Simulation summary

HSE06 predicts that MnP-type molybdenum monoarsenide in No. 62 (r2SCAN-relaxed structure, b < a < c) has a product of bulk resistivity and electron mean free path for current along a, with constant mean free path of 16.8 ×10⁻¹⁶ Ω m², a ρλ along the b axis at constant λ of 19.3 ×10⁻¹⁶ Ω m², a product of bulk resistivity and electron mean free path for current along c, with constant mean free path of 31.8 ×10⁻¹⁶ Ω m² and a ratio λ/⟨σ⟩ of mean free path to direction-averaged conductivity (constant λ) of 21.0 ×10⁻¹⁶ Ω m².

r²SCAN + spin-orbit coupling predicts that Cu1 Ge2 Hf1 in No. 129 (r2SCAN lattice parameters and atomic positions) has a product of bulk resistivity and electron mean free path for current along a, with constant mean free path of 12.1 ×10⁻¹⁶ Ω m², a product of bulk resistivity and electron mean free path for current along c, with constant mean free path of 20.7 ×10⁻¹⁶ Ω m² and a ratio λ/⟨σ⟩ of mean free path to direction-averaged conductivity (constant λ) of 14.1 ×10⁻¹⁶ Ω m².

r²SCAN + spin-orbit coupling gives In8 Ir1 La2 in No. 123 (r2SCAN lattice parameters and atomic positions) a product of bulk resistivity and electron mean free path for current along a, with constant mean free path of 15.0 ×10⁻¹⁶ Ω m², a product of bulk resistivity and electron mean free path for current along c, with constant mean free path of 38.6 ×10⁻¹⁶ Ω m² and a ratio λ/⟨σ⟩ of mean free path to direction-averaged conductivity (constant λ) of 18.9 ×10⁻¹⁶ Ω m².

LAK predicts that As1 In2 Pt8 in No. 123 (r2SCAN lattice parameters and atomic positions) has a product of bulk resistivity and electron mean free path for current along a, with constant mean free path of 20.1 ×10⁻¹⁶ Ω m², a product of bulk resistivity and electron mean free path for current along c, with constant mean free path of 24.3 ×10⁻¹⁶ Ω m² and a ratio λ/⟨σ⟩ of mean free path to direction-averaged conductivity (constant λ) of 21.3 ×10⁻¹⁶ Ω m².

r²SCAN + spin-orbit coupling predicts that Ta2AlC MAX phase in No. 194 (r2SCAN lattice parameters and atomic positions) has a product of bulk resistivity and electron mean free path for current along a, with constant mean free path of 10.4 ×10⁻¹⁶ Ω m², a product of bulk resistivity and electron mean free path for current along c, with constant mean free path of 54.0 ×10⁻¹⁶ Ω m² and a ratio λ/⟨σ⟩ of mean free path to direction-averaged conductivity (constant λ) of 14.3 ×10⁻¹⁶ Ω m².

HSE06 predicts that Mo3Ir in Pm-3n (remark: not checked against measurements; the lattice has imaginary phonons at 295 K in one or more functionals) has a ρ₀λ figure of merit in the constant-mean-free-path approximation of 10.5 ×10⁻¹⁶ Ω m².

PBEsol predicts that B2 Ni1 W2 in No. 71 (r2SCAN-relaxed structure, a < b < c) has a product of bulk resistivity and electron mean free path for current along a, with constant mean free path of 17.4 ×10⁻¹⁶ Ω m², a ρλ along the b axis at constant λ of 16.7 ×10⁻¹⁶ Ω m², a product of bulk resistivity and electron mean free path for current along c, with constant mean free path of 17.7 ×10⁻¹⁶ Ω m² and a ratio λ/⟨σ⟩ of mean free path to direction-averaged conductivity (constant λ) of 17.3 ×10⁻¹⁶ Ω m².

HSE06 predicts that C49 titanium disilicide (remark: not checked against measurements) has a product of bulk resistivity and electron mean free path for current along a, with constant mean free path of 19.5 ×10⁻¹⁶ Ω m², a ρλ along the b axis at constant λ of 44.2 ×10⁻¹⁶ Ω m², a product of bulk resistivity and electron mean free path for current along c, with constant mean free path of 18.4 ×10⁻¹⁶ Ω m² and a direction-averaged ρ₀λ product (constant mean free path approximation) of 23.4 ×10⁻¹⁶ Ω m².

PBEsol gives Ba1 Pt1 in No. 194 (r2SCAN lattice parameters and atomic positions) a product of bulk resistivity and electron mean free path for current along a, with constant mean free path of 53.8 ×10⁻¹⁶ Ω m², a product of bulk resistivity and electron mean free path for current along c, with constant mean free path of 55.7 ×10⁻¹⁶ Ω m² and a ratio λ/⟨σ⟩ of mean free path to direction-averaged conductivity (constant λ) of 54.4 ×10⁻¹⁶ Ω m².

r²SCAN gives La1 Rh1 Si1 in No. 198 (r2SCAN lattice parameters and atomic positions) a ρ₀λ figure of merit in the constant-mean-free-path approximation of 37.8 ×10⁻¹⁶ Ω m².

HSE06 gives I in Immm (r2SCAN structure, axes a < b < c) (remark: without dispersion, so weakly bound layers or chains may lie too far apart; the lattice has imaginary phonons at 295 K in one or more functionals) a product of bulk resistivity and electron mean free path for current along a, with constant mean free path of 7.71 ×10⁻¹⁶ Ω m², a ρλ along the b axis at constant λ of 21.2 ×10⁻¹⁶ Ω m², a product of bulk resistivity and electron mean free path for current along c, with constant mean free path of 3330 ×10⁻¹⁶ Ω m² and a ratio λ/⟨σ⟩ of mean free path to direction-averaged conductivity (constant λ) of 16.9 ×10⁻¹⁶ Ω m².

r²SCAN + spin-orbit coupling gives Cu2 Sn2 Y1 in No. 129 (r2SCAN lattice parameters and atomic positions) a product of bulk resistivity and electron mean free path for current along a, with constant mean free path of 15.1 ×10⁻¹⁶ Ω m², a product of bulk resistivity and electron mean free path for current along c, with constant mean free path of 21.3 ×10⁻¹⁶ Ω m² and a ratio λ/⟨σ⟩ of mean free path to direction-averaged conductivity (constant λ) of 16.7 ×10⁻¹⁶ Ω m².

HSE06 gives L12 TiIr3 in Pm-3m (remark: not checked against measurements) a ρ₀λ figure of merit in the constant-mean-free-path approximation of 9.44 ×10⁻¹⁶ Ω m².

LAK gives Ga1 Mg1 Y1 in No. 189 (r2SCAN lattice parameters and atomic positions) a product of bulk resistivity and electron mean free path for current along a, with constant mean free path of 159 ×10⁻¹⁶ Ω m², a product of bulk resistivity and electron mean free path for current along c, with constant mean free path of 53.1 ×10⁻¹⁶ Ω m² and a ratio λ/⟨σ⟩ of mean free path to direction-averaged conductivity (constant λ) of 95.5 ×10⁻¹⁶ Ω m².

LAK predicts that Pt2 Si3 in No. 194 (r2SCAN lattice parameters and atomic positions) has a product of bulk resistivity and electron mean free path for current along a, with constant mean free path of 11.7 ×10⁻¹⁶ Ω m², a product of bulk resistivity and electron mean free path for current along c, with constant mean free path of 18.9 ×10⁻¹⁶ Ω m² and a ratio λ/⟨σ⟩ of mean free path to direction-averaged conductivity (constant λ) of 13.4 ×10⁻¹⁶ Ω m².

r²SCAN predicts that Ag1 P1 Pt5 in No. 123 (r2SCAN lattice parameters and atomic positions) (remark: the lattice has imaginary phonons at 295 K in one or more functionals) has a product of bulk resistivity and electron mean free path for current along a, with constant mean free path of 9.05 ×10⁻¹⁶ Ω m², a product of bulk resistivity and electron mean free path for current along c, with constant mean free path of 8.92 ×10⁻¹⁶ Ω m² and a ratio λ/⟨σ⟩ of mean free path to direction-averaged conductivity (constant λ) of 9.01 ×10⁻¹⁶ Ω m².

r²SCAN gives 9R lithium in No. 166 (remark: not checked against measurements) a product of bulk resistivity and electron mean free path for current along a, with constant mean free path of 9.86 ×10⁻¹⁶ Ω m², a product of bulk resistivity and electron mean free path for current along c, with constant mean free path of 9.69 ×10⁻¹⁶ Ω m² and a direction-averaged ρ₀λ product (constant mean free path approximation) of 9.80 ×10⁻¹⁶ Ω m².

r²SCAN predicts that As3 Mo2 in No. 12 (structure optimized with r2SCAN, axes chosen so that a > c > b) has a ratio λ/⟨σ⟩ of mean free path to direction-averaged conductivity (constant λ) of 33.8 ×10⁻¹⁶ Ω m².

HSE06 predicts that Cu2 P1 Ti1 in No. 141 (r2SCAN lattice parameters and atomic positions) has a product of bulk resistivity and electron mean free path for current along a, with constant mean free path of 15.0 ×10⁻¹⁶ Ω m², a product of bulk resistivity and electron mean free path for current along c, with constant mean free path of 27.5 ×10⁻¹⁶ Ω m² and a ratio λ/⟨σ⟩ of mean free path to direction-averaged conductivity (constant λ) of 17.7 ×10⁻¹⁶ Ω m².

r²SCAN + spin-orbit coupling gives CaIn2 in P63/mmc (r2SCAN structure) a product of bulk resistivity and electron mean free path for current along a, with constant mean free path of 61.9 ×10⁻¹⁶ Ω m², a product of bulk resistivity and electron mean free path for current along c, with constant mean free path of 137 ×10⁻¹⁶ Ω m² and a ratio λ/⟨σ⟩ of mean free path to direction-averaged conductivity (constant λ) of 75.7 ×10⁻¹⁶ Ω m².

LAK predicts that Cl2 Ge3 La3 in No. 12 (structure optimized with r2SCAN, axes chosen so that a > c > b) (remark: without dispersion, so weakly bound layers or chains may lie too far apart) has a ratio λ/⟨σ⟩ of mean free path to direction-averaged conductivity (constant λ) of 51.9 ×10⁻¹⁶ Ω m².

PBEsol predicts that Cd2 Rb5 Tl11 in No. 38 (crystal structure from r2SCAN, cell edges a, c, b in order of increasing length) has a product of bulk resistivity and electron mean free path for current along a, with constant mean free path of 23.1 ×10⁻¹⁶ Ω m², a ρλ along the b axis at constant λ of 189 ×10⁻¹⁶ Ω m², a product of bulk resistivity and electron mean free path for current along c, with constant mean free path of 336 ×10⁻¹⁶ Ω m² and a ratio λ/⟨σ⟩ of mean free path to direction-averaged conductivity (constant λ) of 58.2 ×10⁻¹⁶ Ω m².

r²SCAN gives Li1 Ni2 Sn1 in No. 225 (r2SCAN lattice parameters and atomic positions) (remark: the lattice has imaginary phonons at 295 K in one or more functionals) a ρ₀λ figure of merit in the constant-mean-free-path approximation of 7.32 ×10⁻¹⁶ Ω m².

r²SCAN + spin-orbit coupling gives Hf3 P2 in No. 62 (structure optimized with r2SCAN, axes chosen so that a > c > b) a product of bulk resistivity and electron mean free path for current along a, with constant mean free path of 32.1 ×10⁻¹⁶ Ω m², a ρλ along the b axis at constant λ of 32.5 ×10⁻¹⁶ Ω m², a product of bulk resistivity and electron mean free path for current along c, with constant mean free path of 30.8 ×10⁻¹⁶ Ω m² and a ratio λ/⟨σ⟩ of mean free path to direction-averaged conductivity (constant λ) of 31.8 ×10⁻¹⁶ Ω m².